Relaxed structures from a DFT study of MgZnO2 (Pmc21) with Ce on 6.25% of the Zn sites (1.3×10²¹ cm⁻³); ordered alloy, periodic array of neutral dopants, at the undoped r2SCAN lattice

They can include metastable forms, forms that only their symmetry keeps from distorting, and reference structures, such as a clean host or a free molecule. Many lattices were held, and may come from another functional.

A doped cell (1 Ce, 16 Mg, 32 O and 15 Zn atoms, net moment 1 μB), relaxed in r2SCAN on the undoped crystal's lattice:
64
Lattice="6.5291 5.614 5.1527 -6.5291 -5.614 5.1527 6.5291 -5.614 -5.1527" pbc="T T T"
Mg 3.263 -6.555 -2.569
Zn 4.824 -3.759 -2.569
Ce 8.161 -3.728 -2.482
O 3.229 -4.703 -1.954
O 6.336 -4.83 -1.854
Zn 1.633 -7.447 -0.082
Mg 0.023 -4.646 0.005
Mg 3.242 -4.646 0.004
Zn 1.632 -1.866 0.039
Zn 4.904 -1.867 0
Mg 6.452 -4.735 0.12
Zn 8.161 -1.772 0.098
O 1.632 -9.387 0.396
O 8.162 -3.762 0.4
O 0.025 -6.521 0.621
O 3.24 -6.521 0.62
O 1.633 -3.743 0.624
O 4.862 -3.739 0.598
O -0.007 -0.898 0.608
O 3.271 -0.898 0.608
O 6.501 -0.884 0.627
O 9.821 -0.884 0.626
Zn 8.161 -3.754 2.493
Mg -3.265 -6.638 2.585
Mg -0.041 -6.43 2.585
Mg 3.304 -6.43 2.585
Zn -1.644 -3.727 2.57
Zn 1.632 -3.709 2.606
Zn 4.908 -3.727 2.571
Mg -0.068 -1.036 2.577
Mg 3.332 -1.036 2.578
Mg 6.53 -0.941 2.584
Zn 4.971 1.855 2.585
Zn 8.162 1.875 2.576
O -3.276 -4.736 3.063
O 6.54 -4.736 3.062
O 8.161 -1.882 3.092
O -1.589 -7.485 3.16
O 1.631 -7.192 3.245
O -0.019 -4.606 3.22
O 3.283 -4.606 3.22
O -1.689 -1.887 3.196
O 4.953 -1.887 3.196
O 1.632 -1.805 3.155
O 6.566 0.911 3.2
O 3.459 0.784 3.298
Mg -3.241 -4.695 5.024
Mg 6.506 -4.695 5.022
Zn 1.632 -1.875 5.144
Mg -0.012 -4.627 5.179
Mg 3.276 -4.628 5.179
Zn -1.667 -1.888 5.177
Zn 4.932 -1.888 5.178
Zn 4.889 3.747 5.152
Mg 3.342 0.879 5.271
O 1.632 -3.751 5.749
O -1.682 -3.774 5.756
O 4.947 -3.774 5.755
O -0.015 -0.991 5.788
O 3.279 -0.991 5.788
O 4.932 1.875 5.75
Mg -0.001 -1.025 7.737
O -1.677 -1.871 8.312
O 1.632 -1.878 8.356
